r2SCAN meta-GGA predicts that In on B's site at the B core of the 90° Shockley partial in BAs [F-43m] (Burgers vector 1/6⟨112⟩, line along ⟨110⟩, glide plane (111), core structure: glide set, with the double-period reconstruction, one defect per 13.5 Å of line) (remark: this method missed its lab check in Si) has a binding energy to the dislocation (positive = attractive) at a Fermi level 0.11 eV above the VBM of 1.48 eV and a binding energy to the dislocation (positive = attractive) at a Fermi level 0.54 eV above the VBM of 1.48 eV. r²SCAN on HSE06 geometries predicts that the Cr(i)–Sn(Si) center in diamond cubic silicon [No. 227] (charge +1, spin 5/2, about C2v symmetry, nucleus: Si with 4 Si at 2.35 to 2.42 Å and 1 Cr at 2.74 Å, 2.74 Å from the atom with the most spin) (remark: the isotropic part lacks core polarization) has an isotropic hyperfine interaction with the ²⁹Si nucleus of 2.84 MHz and a ²⁹Si anisotropic hyperfine parameter b (with A∥ = a + 2b) of -1.64 MHz. harmonic transition-state theory on RPBE//rev-vdW-DF2 gives Si3H8* → SiH3SiH2* + SiH3* on Ni-precovered, Si-terminated NiSi2(111) (15.6 Ni/nm²) (in-plane cell area 1.15 nm²) (remark: the barrier may be far too high, as the path may not begin at the reactant's lowest pose; the saddle is mainly another motion than the bond's breaking) a log10 of the reverse rate constant in s⁻¹ at 300 °C, per site at unit coverages of -1.3 and a log10 of the reaction probability per gas-surface collision at 300 °C of 0.0. BEEF-vdW on rev-vdW-DF2 geometries gives an ordered monolayer of the carboxylic acid C9H18O2 (R-COOH → RCOO* + ½ H2, R = octyl) on (0001) face of bare rhenium (remark: not checked against measurements; a small difference, which magnifies errors) a differential reaction energy per molecule from 3.81 to 4.36 molecules/nm² (negative = favorable) of -2.0 eV and a differential reaction energy per molecule from 4.36 to 5.08 molecules/nm² (negative = favorable) of -1.5 eV. harmonic transition-state theory on optB88-vdW//rev-vdW-DF2 predicts that the SiHCl2–Cl bond-breaking step SiHCl3* → SiHCl2* + Cl* on Si-terminated TaSi2(10-12) with 3.9 N(CH3)2 nm⁻² preadsorbed (in-plane cell area 1.53 nm²) (remark: the same calculation in rev-vdW-DF2 missed its lab check on clean surfaces' barriers; the barrier may be too low, as DFT didn't follow the whole path) has a log10(k_f/s⁻¹) at 200 °C of 1.4, a log10(k_f/s⁻¹) at 300 °C of 3.4, a log10(k_f/s⁻¹) at 400 °C of 4.9 and a log10 of the unblocked reaction probability per gas-surface encounter at 300 °C (no blocking by the layer) of -8.7. r2SCAN meta-GGA gives an O atom (neighbours Ga at 1.85 Å (which has 4 O), In at 2.03 Å (4 O), In at 2.18 Å (5 O); 2.21 Å from the defect) at an O vacancy (charge +2; the missing O was bonded to 3 In and 1 Ga; nearest metals In at 2.2 Å, In at 2.3 Å, In at 2.5 Å, Ga at 2.6 Å and Ga at 3.1 Å) in amorphous In-Ga-Zn oxide (In:Ga:Zn = 2:1:3) (remark: not checked against measurements; a learned potential made the glass; without the cell's charged background, about 0.2 eV higher per unit of positive charge; with the core hole its sign may differ) an initial-state contribution to the O 1s binding energy shift from the average over O atoms in the defect-free film of 0.40 eV and a change in the atom's initial-state O 1s binding energy on introducing the defect of 0.33 eV. transition-state theory on r²SCAN+rVV10 gives the reaction Si-C + CH3OH → Si-OCH3 + H-C of one molecule with one Si-C bond in hydrogenated a-SiC containing 42 atom % H (Si40C44H60 supercell) (at one 1.88 Å bond chosen for a low-lying TS, where the attacked Si has 4 C neighbors and the leaving C has 4 Si, at 85°, 119° and 137° to the bond) (remark: not checked against measurements; the glass is a bond-switching model; other bonds change too; may be several orders of magnitude too high; the attacked bond doesn't fully break; no tunnelling or back reaction) an intrinsic rate constant at 25 °C with the molecule in place at the bond (log10 of the value in s⁻¹) of -8.4 and a log10 of the reaction rate per bond in s⁻¹ at 25 °C, in equilibrium with the gas at 1 bar of -13.4. r2SCAN meta-GGA predicts that tungsten diffusing by the vacancy mechanism in MoP (molybdenum phosphide) [No. 187] (Mo-site substitutional–vacancy pair, vacancy also on the Mo site) (remark: not checked against measurements; a structure wasn't relaxed in its final electronic state; activation energies built on it missed their lab check) has an activation energy for migration within the (001) plane of 4.45 eV, an E_m (3D), upper bound of 5.58 eV and a maximum saddle-point energy of the dopant-moving jumps, with the lowest dopant–vacancy pair as zero of 4.45 eV. PBEsol ΔSCF on r²SCAN+rVV10 geometries predicts that a C atom (bonded to 2 H and C, and to Zn of the surface) of intact adsorbed C2H4 on hydroxylated (0001) surface of wurtzite ZnO with 5.6 bridging OH groups per nm² (θ = 0.92 nm⁻²) (remark: not checked against measurements; the slab has an unscreened polarization field; a bond of the surface opens) has a C 1s binding energy shift relative to C bonded to 2 H and C in gas-phase C2H4 of -4.17 eV. RPBE on r²SCAN geometries predicts that tungsten diffusing by the vacancy mechanism in HfC (hafnium monocarbide) [No. 225] (Hf-site substitutional–vacancy pair, vacancy also on the Hf site) (remark: not checked against measurements; a lower path may be missing; activation energies built on it missed their lab check) has a barrier to long-range 3D migration of 5.77 eV and a maximum saddle-point energy of the dopant-moving jumps, with the lowest dopant–vacancy pair as zero of 5.77 eV. HSE06+D3(BJ)//r²SCAN+rVV10 gives Ta4 supported on trimethylsilylated α-cristobalite SiO2(101) with OSiMe3 and OH surface densities of 2.4 and 2.4 nm⁻², respectively (lowest-lying isomer found, unreacted with the support) (remark: the same calculation in r2SCAN+rVV10 missed its lab check; may include a change of the surface itself; an atom lies within the surface; rests on an intact structure that is metastable against reacting with the surface) a cluster binding energy per atom with respect to atoms in vacuum (> 0 if bound) of 4.24 eV and an energy required to break up into separate 2- and 2-atom clusters on the surface of 5.20 eV. LC-ωPBE gives an unsaturated bond on a C atom bonded to three Si atoms, close to the interface of Al2O3 on 4H-SiC(0001) (0.9 Å into the 4H-SiC from interface 2, the C face, (000-1), of 4H-SiC against Al2O3, total charge 0, reaction: C• + H2 → C-H + H) (remark: one path at one site in one model; the same calculation in HSE06 missed its lab check) a reaction energy ΔE_r with non-interacting reactants and non-interacting products of 0.16 eV. DFT-LDA gives an antiparallel bilayer of H-WTe2 sliding from AbA BaB to AbA CbC stacking (stacking notation starts at the bottom, capitals mark anions) (remark: not checked against measurements) a lattice constant (fixed at the monolayer value) of 3.475 Å, an activation energy for sliding away from AbA BaB stacking of 66.64 meV per unit cell, an interlayer slip barrier per unit area from the AbA BaB-stacked structure of 6.374 meV/Å^2, an activation barrier E_a along the sliding path from AbA CbC stacking of 0.94 meV per unit cell and a maximum interlayer shear stress for sliding out of AbA BaB stacking of 1131 MPa. r2SCAN meta-GGA gives an O atom (neighbours In at 2.04 Å (which has 5 O), In at 2.10 Å (5 O), In at 2.20 Å (5 O); 2.56 Å from the defect) at an O vacancy holding one H (charge +1; as H on metal; the missing O was bonded to 3 In and 1 Zn; nearest metals In at 2.3 Å, In at 2.4 Å, In at 2.4 Å, Zn at 2.7 Å and In at 2.9 Å) in amorphous In-Zn oxide (In:Zn = 2:1) (remark: not checked against measurements; a learned potential made the glass; the structure isn't a minimum in HSE06; includes a lasting rearrangement of the glass; without the cell's charged background, about 0.2 eV higher per unit of positive charge; with the core hole its sign may differ) an initial-state contribution to the O 1s binding energy shift from the average over O atoms in the defect-free film of -0.31 eV and a change in the atom's initial-state O 1s binding energy on introducing the defect of -0.84 eV. a collision-limit estimate on ωB97M-V//PBE0-D3(BJ) gives the gas-phase reaction TiF(OMe)3 → TiF(OMe)2 + OMe (remark: not checked against measurements; unsure, as CCSD(T) disagrees) a log10 of an upper bound on the high-pressure rate constant in s⁻¹ at 200 °C of -22.2, a log10 of an upper bound on the high-pressure rate constant in s⁻¹ at 300 °C of -14.9 and a log10 of an upper bound on the high-pressure rate constant in s⁻¹ at 400 °C of -9.8. PBEsol on r²SCAN geometries gives Si(i) diffusion in W (tungsten) [No. 223] (remark: not checked against measurements) a formation energy of the highest transition state for Si migration, referenced to bulk Si of 5.27 eV.